1. HfS3 [P21/m], sheet, 1 layer: DFT (LDA) hole effective mass (harmonic mean over directions) 0.448 m_0
2. ordered Ta₀.₅Nb₀.₅C(110) [P4/mmm, no. 123], 8.9 Å thick: DFT-r2SCAN density of states within about 0.2 eV of the Fermi energy 0.342 states/eV per atom
3. Li₂NaKSe₂ [P4mm, no. 99], Sb substituting for Se (site 1 of 2), 1 of 8 replaced: PBEsol0 calculated widest DOS gap near the Fermi level EF 1.403 eV, calculated HOMO-LUMO gap 0.000 eV, total spin moment ms of the cell 1 Bohr magnetons, maximum spin magnetic moment on a single atom 0.336 Bohr magnetons
4. W2MoVS8 [Pmm2]: DFT (LDA) density of states within about 0.4 eV of the Fermi energy 0.234 states/eV per atom
5. LiAsSe₂(110) [C2/m, no. 12], 5.4 Å thick: HSE06+D3(BJ) electron affinity (EA) 4.8 eV
6. PbGeSSe(010) [Pmn2₁, no. 31], 11.5 Å thick: DFT (LDA) calculated direct gap Eg,dir 0.761 eV
7. HfPdSi [Pnma], (010) surface, 3.9 Å film: DFT-PBE (remark: doubtful: it includes the strain energy of another functional's geometry) surface energy 1.9 J m⁻²
8. ZrWO4 [F222]: DFT-PBE density of states within about 0.4 eV of the Fermi energy 0.460 states/eV per atom